| Compound | Symmetry | Case | Theory | Remark | Result |
|---|---|---|---|---|---|
| Ni_Cu at the (211) twin boundary in θ-CuAl2 | - | 1.36 solute atoms/nm² | r2SCAN + Landauer transport | this method missed its lab check on pure metals' clean boundaries; may include another fault beside the boundary; may not be converged | increase in resistance-area product over the clean boundary 0.010 fΩ m²; RA 0.923 fΩ m²; average electron reflection coefficient 46.8 %; Landauer conductance per unit area 0.5065 ×10¹⁵ S/m² |
| HfZrO4 | Pc | Al on Hf's site next to C on O's site, polar orthorhombic phase, Hf and Zr in alternate (001) planes, charge 0, spin 1/2, on the O site with 2 Hf and 1 Zr at a mean 2.11 Å, about C1 symmetry, nucleus: O with 1 Hf at 2.03 Å and 2 Zr at 2.04 to 2.13 Å, 3.06 Å from the atom with the most spin | HSE06 | - | ¹⁷O principal hyperfine coupling constant (smallest in magnitude) -8.18 MHz; intermediate-magnitude principal value of the ¹⁷O hyperfine tensor -8.21 MHz; largest-magnitude principal value of the ¹⁷O hyperfine tensor -14.0 MHz; core correction A1c to the ¹⁷O Fermi-contact hyperfine coupling 1.28 MHz |
| single Cr adatom on F-terminated Si(111) (one F per surface Si atom) | - | - | transition-state theory on r2SCAN+rVV10 | this method missed its lab check on barriers; an idealized termination; only a scale, as the barrier is under 3 kT | k_hop per path along the easiest direction (T = 250 °C) 2.2e+11 s⁻¹; k_hop per path along the easiest direction (T = 400 °C) 4.2e+11 s⁻¹ |
| SiHCl3* → SiHCl2* + Cl* step on CsCl-type RuSi(110) with Ru/Si termination and 16.5 Ru atoms nm⁻² of precoverage | - | slab cell with a surface area of 0.97 nm² | harmonic transition-state theory on optB88-vdW//rev-vdW-DF2 | the same calculation in rev-vdW-DF2 missed its lab check on clean surfaces' barriers; the program warned about an electronic state; the saddle is mainly another motion than the bond's breaking; further bonds break past the saddle | log10 of the reaction probability per gas-surface collision at 300 °C 0.0 |
| O6Pb2TiZr | R3m, #160 | Co(Ti) | DD-RSH-CAM | a further charge may be stable; this method missed its lab check | upper limit of the stable charge-state range 4 e; q_min (lowest stable charge state) -2 e |
| CH3C overlayer on Al-terminated D023-ZrAl3(110) | - | slab cell with a surface area of 1.47 nm² | optB88-vdW//rev-vdW-DF2 | not checked against measurements | average formation energy per adsorbate at a coverage of 0.7 nm⁻², relative to gas-phase CH4 and H2 1.89 eV; average formation energy per adsorbate at a coverage of 2.7 nm⁻², relative to gas-phase CH4 and H2 1.99 eV; average formation energy per adsorbate at a coverage of 4.1 nm⁻², relative to gas-phase CH4 and H2 2.01 eV; average formation energy per adsorbate at a coverage of 5.4 nm⁻², relative to gas-phase CH4 and H2 2.07 eV; average formation energy per adsorbate at a coverage of 6.8 nm⁻², relative to gas-phase CH4 and H2 2.15 eV |
| bare wurtzite ZnO(10-10) | - | N atom (in C2H6N; bonded to 2 C, and to 2 Zn of the surface) of the adsorbed product of the step SiH(NMe2)3 → SiH(NMe2)2* + NMe2*, coverage 0.75 per nm² | r2SCAN+rVV10 | the product may have lower forms | N–C bond length 1.46 Å; length of the shortest bond from nitrogen to surface zinc 2.05 Å; maximum N–Zn bond distance to the substrate 2.07 Å; height relative to the topmost heavy atom of the surface before adsorption 1.6 Å |
| cubic SrTiO3 | Pm-3m | Nb on Sr's site, with the pure elements as reservoirs | rev-vdW-DF2 with HSE06 band edges | not checked against measurements | defect formation energy E^f for a mid-gap Fermi level 0.26 eV; stable charge state q at midgap EF 3 e |